Calculated properties

Ba2ThGeO6 [Fm-3m]
functional: r²SCAN
formation energy: -3.03 eV per atom

monoclinic KFe2InO5 [C2/c, no. 15]
functional: r²SCAN+U
formation energy: -1.76 eV per atom

orthorhombic CaSc2S4 [Pnma, no. 62]
functional: r²SCANh
formation energy: -2.32 eV per atom

CaBeC2 [Amm2]
functional: r²SCAN
formation energy: 0.01 eV per atom

rhombohedral LiV(OH)6 [R3, no. 146]
functional: r²SCAN+U+rVV10
formation energy: -1.45 eV per atom

Fr2CdSnPo4 [Fddd]
functional: r²SCAN+rVV10
formation energy: -0.58 eV per atom

monoclinic TcO(SO4) [C2/c, no. 15]
functional: r²SCAN
formation energy: -1.42 eV per atom

PbMg2I6 [P-31m]
functional: HSE06+D3
formation energy: -0.98 eV per atom